TaNbCN (#186) by PBEsol => volume 11.0 Å³/atom